Calculated properties

HSE06 predicts that monoclinic ZnAs2(001) (thickness t = 11.7 Å) has an ionization potential of 5.3 eV.
r²SCAN gives ReB2-type WB2 in P63/mmc an average DOS within approximately ±0.2 eV of the Fermi level of 0.115 states/eV per atom.
GW (G0W0 from r2SCAN) gives a Ge_Sn center in Ag2MnSnS4 in I-4, #82 (substituted fraction x = 1/4) a calculated maximum bandgap in the neighbourhood of the Fermi energy of 1.522 eV and a calculated gap between the highest occupied and lowest unoccupied levels of 1.522 eV. In the lab, undoped Ag2MnSnS4 (monoclinic) shows a band gap of 2.0 eV.
r²SCAN predicts that a (110) film of AgCu3 (about 8 Å thick ({100} on the underlying cubic axes), with In for the outermost Ag) has an average DOS within approximately ±0.2 eV of the Fermi level of 0.353 states/eV per atom.
rev-vdW-DF2 gives Ca2PdH4(100) in I4/mmm, #139 (thickness t = 8.8 Å) (remark: doubtful: it includes the strain energy of another functional's geometry) an E_surf of 1.1 J/m².
LDA predicts that BaTiAs2O8 in P-3, #147 has an atomic volume of 14 A^3/atom.
r²SCAN predicts that a Ca_Ba center in Ba2Cu6P3 in P-62m, #189 (substituted fraction x = 1/6) has a mean distance between the dopant and its 9 nearest neighbours of 3.096 Å and a ΔV/V (per-atom volumes) of -5.944 %.
PBEsol gives a (11-20) film of CuO2Br (about 9 Å thick (on the ordered crystal's own axes), with Co for the outermost Cu) an average DOS within approximately ±0.2 eV of the Fermi level of 0.664 states/eV per atom, a spin polarization around the Fermi energy of -1.99 % and a max. atomic spin moment ms of 1.527 μ_B.
PBEsol gives a Li_Al center (next to 1 C and 3 N) in Al8C3N4 in R-3m, #166 (substituted fraction x = 1/24) a substitutional energy of 3.0 eV.
PET-OMat-S (machine-learned potential) gives LaB2 in P6/mmm, #191 an isotropic shear modulus μ (Hill approximation) of 135.6 GPa, an isotropic Young's modulus in the Voigt–Reuss–Hill (VRH) scheme of 308.8 GPa, a stiffness matrix element C11 of 292.1 GPa, a stiffness matrix element C12 of 34.72 GPa, a stiffness matrix element C13 of 81.78 GPa and a stiffness matrix element C33 of 305.4 GPa.
PBEsol gives Au4CuGa(010) in Cmmm, #65 (thickness t = 16.3 Å) an E_surf of 1.0 J/m².
HSE06 predicts that BeZn3HgTe5 in P1, #1 has a ΔH_mix relative to BeZn4Te5 (I-4) and BeHg4Te5 (I-4) of 2.929 meV/atom.
HSE06 gives a neutral Tl vacancy in TlSbO3 in R-3 (30-atom cell) a calculated maximum bandgap in the neighbourhood of the Fermi energy of 3.532 eV and a calculated gap between the highest occupied and lowest unoccupied levels of 0.000 eV.
LDA gives a neutral Ge vacancy in ScZn2Ge in P4/mmm (32-atom cell, from the pure elements) (remark: doubtful: it includes the strain energy of another functional's geometry) a ΔEf of 2.1 eV.
r²SCAN predicts that a Ga_Ti^× center (14-fold site) in Ti4GaC2 in Cmcm, #63 (supercell of 42 atoms) has a maximum host-atom displacement of 0.118 Å.
PBEsol predicts that Zn3Cd2S3Se2 in Immm, #71 (remark: doubtful: the cell and its end members may not have kept one structure) has a ΔH_mix relative to Cd5S3Se2 (Immm) and Zn5S3Se2 (Immm) of 29.42 meV/atom.